Q: What does DFT (r2SCAN) give for ScRhB$_{4}$ (space group Cmmm)?
A: The cell volume per atom is 9 Å^3/atom.

Task: estimate the DFT (r2SCAN) result for Pd$_{2}$Pt$_{3}$ (space group I4/mmm).
Answer: ε$_{2}$^inter(3 eV) 11 and ε$_{2}$^inter(5 eV) 4.2

Task: estimate the r2SCAN+rVV10 result for C$_{2}$H$_{9}$NO$_{6}$P$_{2}$ (space group P$\bar{1}$).
Answer: E_above_hull 76 meV/atom, crystal binding energy relative to isolated atoms 4.34 eV per atom and mass per unit volume 1.96 g/cm³

Task: estimate the r2SCAN+U result for LiCo$_{2}$F$_{6}$ (space group P4$_{2}$nm).
Answer: hole eff. mass (ab plane) 17 mₑ